Calculated properties

B$_3$P$_2$N (space group P3m1) by DFT-LDA => calculated lowest direct bandgap 1.079 eV